Computed values

We ran DFT-LDA on Se(As) (site 1 of 3) in B6PAs3Sb2 [P3m1, trigonal] (1/12 substitution) (remark: doubtful: it includes the strain energy of another functional's geometry) and found that its substitution energy is 1.49 eV.
We ran DFT-LDA on the (11-20) surface of LaSF [P-6m2] (12.3 Å film) (remark: doubtful: it includes the strain energy of another functional's geometry) and found that its γ_surf is 1.07 J/m².
We ran r²SCAN on a neutral Ti vacancy in TiAl2 [I41/amd] (24-atom cell) and found that its electronic DOS in a window of about ±0.4 eV centered on the Fermi energy is 0.422 states/eV per atom.
We ran HISS on the nickel sulfide NiS2 [P2_1/c, monoclinic] and found that its calculated minimum direct band gap is 2.371 eV.
We ran HSE on Va(Si)^{0} (next to 1 C) in Si6CGe5 [C222, orthorhombic] (24-atom cell, μ_i = μ_i(pure element)) (remark: doubtful: it includes the strain energy of another functional's geometry) and found that its defect formation enthalpy ΔH_f is 2.51 eV.
We ran rVV10 on Rb2PdCl3I [Amm2, orthorhombic] and found that its calculated band gap E_g is 1.11 eV.
We ran HSE on the Ba2InO3F(100) surface [P4/nmm, tetragonal] (8.3 Å thick film) and found that its γ_surf is 0.68 J/m².
We ran r²SCAN on Co3IrAl3Ga intermetallic [Pmmm, orthorhombic] and found that its mass per unit volume is 9.004 g/cm^3, its mean nearest-neighbour distance is 2.463 angstrom, its cell parameter a is 2.926 angstrom, its cell length b is 4.055 angstrom, its unit-cell edge length c is 8.078 angstrom and its mean nearest-neighbour (NN) distance of aluminum for a coordination number of 8 is 2.502 angstrom.
When the (010) surface of Y6ZnSe5 [C2/m] (6.1 Å film) is calculated with r²SCAN, the work function is 2.76 eV.
When Pd8Cu intermetallic [I4/mmm, tetragonal] is calculated with r2SCAN+SOC, the electronic DOS in a window of about ±0.2 eV centered on the Fermi energy is 1.482 states/eV per atom.
We ran HSE on As substituting for O (next to 1 Fe) in K2NaFeO3 [Cmme] (1 in 12) and found that its substitution energy is 4.36 eV.
When Pd(Pt) in Fe6CoPt intermetallic [I4/mmm, tetragonal] (1/4 substitution) is calculated with GGA-PBEsol, the electronic DOS in a window of about ±0.4 eV centered on the Fermi energy is 0.777 states/eV per atom, the spin polarization ratio near the Fermi energy is -34.94 %, the total spin magnetic moment of the cell is 72.39 Bohr magnetons and the maximum spin magnetic moment on a single atom is 2.754 Bohr magnetons.
When a (110)-oriented surface of TiNbMnRu intermetallic [P4mm, tetragonal] (6.4 Å thick film) is calculated with PBEsol+SOC, the electronic DOS in a window of about ±0.2 eV centered on the Fermi energy is 0.948 states/eV per atom, the maximum spin magnetic moment on a single atom is 2.422 Bohr magnetons and the magnitude of the largest atomic orbital magnetic moment is 0.020 Bohr magnetons.
We ran r²SCAN on a thin (0001)-oriented layer of VSn2 intermetallic (thickness t ≈ 7 Å) (remark: doubtful) and found that its work function is 4.25 eV.
When a neutral N vacancy (2-fold site) in HPN2 [P212121] (32-atom cell) is calculated with HSE, the average outward relaxation of the first-neighbor shell around the defect is -0.011 angstrom and the largest atomic shift in the host crystal is 0.118 angstrom.
When CrCdO6I [P312, trigonal] is calculated with PET-OMat-S (machine-learned potential) (remark: not the ground state), the second-order elastic constant C44 is 30.71 GPa, the Poisson's ratio (Hill) is 0.308, the polycrystalline longitudinal sound velocity is 5.489 km/s, the polycrystalline shear wave velocity is 2.889 km/s and the Debye temperature from elastic constants is 411.9 K.
When Heusler ZrNi2In is calculated with r²SCAN, the electronic DOS in a window of about ±0.4 eV centered on the Fermi energy is 0.707 states/eV per atom.
When a (110)-oriented surface of Sc2Zr2Ag intermetallic [I4/mmm, tetragonal] (9.0 Å thick film) is calculated with GGA-PBEsol, the electronic DOS in a window of about ±0.2 eV centered on the Fermi energy is 1.425 states/eV per atom.
We ran r²SCAN on a (10-10)-oriented surface of Sc4Pd2AuGa intermetallic [R-3m, rhombohedral] (6.7 Å thick film) and found that its work function is 3.42 eV.
We ran r2SCAN+rVV10 on the calcium lead telluride CaPb2Te3 [Immm, orthorhombic] and found that its cell volume per atom is 33.6 A^3/atom.
When the dysprosium silver antimonide DyAgSb2 [P4/nmm, tetragonal] is calculated with HISS, the calculated band gap E_g is 0.00 eV.
When a (100)-oriented surface of barium iridium tin germanide BaIrSnGe [P4/nmm, tetragonal] (10.5 Å thick film) is calculated with r²SCAN, the γ_surf is 0.70 J/m².
We ran HISS on a (010) film of YPt2In (about 9 Å thick (on the ordered crystal's own axes)) and found that its calculated band gap E_g is 0.00 eV.
When Cu(Nb) in Nb3Ir intermetallic [Pm-3n, cubic] (1/24 substitution) is calculated with GGA-PBEsol, the electronic DOS in a window of about ±0.4 eV centered on the Fermi energy is 0.758 states/eV per atom.
We ran HSE on Cd4OSe2S [Pc, monoclinic] and found that its mean nearest-neighbour (NN) distance of sulfur for a coordination number of 4 is 2.551 angstrom and its mean nearest-neighbour (NN) distance of selenium for a coordination number of 4 is 2.662 angstrom.
We ran SevenNet-l3i5+D3(BJ) (machine-learned potential) on Va(Ga)^{0} in Ga2BiSbO8 [Cmmm, orthorhombic] (48-atom cell, μ_i = μ_i(pure element)) and found that its defect formation enthalpy ΔH_f is 9.54 eV.
When the (110) surface of B19 TiPt [Pmma] (4.7 Å film) is calculated with r²SCAN, the work function is 4.65 eV.
We ran DFT-LDA on Hf substituting for Pu in PuZn2 [Fd-3m] (1 in 8) and found that its electronic DOS in a window of about ±0.4 eV centered on the Fermi energy is 1.659 states/eV per atom, its spin polarization ratio near the Fermi energy is 66.15 %, its total spin magnetic moment of the cell is 37.4 Bohr magnetons and its maximum spin magnetic moment on a single atom is 5.129 Bohr magnetons.
When a (110)-oriented surface of Co4CuGa5 intermetallic [P4/mmm, tetragonal] (6.0 Å thick film) is calculated with r²SCAN (remark: doubtful), the magnetic moment per atom is 0.37 μ_B/atom.
When the (110) surface of Ag7Cu3 [P4/mmm] (8.1 Å film) is calculated with r2SCAN+SOC (remark: doubtful: it includes the strain energy of another functional's geometry), the γ_surf is 1.15 J/m².
When the InGeTe3(010) surface [P2_1/m, monoclinic] (8.5 Å thick film) is calculated with vdW-DF3-opt1, the work function is 5.20 eV.
When a (0001) film of Pt3Zn2 (about 11 Å thick ({111} on the underlying cubic axes), with Ir for the outermost Pt) is calculated with HSE, the work function is 5.64 eV.